1. (-111)-oriented monoclinic ZrO2 after surface hydroxylation (4.5 × 10¹⁴ OH/cm² in bridging sites), surface Zr atom (bonded to 6 O; 1.3 Å below the adsorbate-free surface's top heavy atom) beside intact adsorbed GaMe3, adsorbate coverage of 0.75 per nm²: r2SCAN ΔSCF on r2SCAN+rVV10 geometries (remark: its lab check passed, but had no case like this; a bond of the surface opens; less sure, as electrons probably drifted into a level that the hole pulls down; less sure for a transition metal in a compound) XPS chemical shift of Zr 3d5/2 from the substrate component 0.36 eV, final-state term of ΔE_B(Zr 3d5/2) relative to the substrate peak 0.04 eV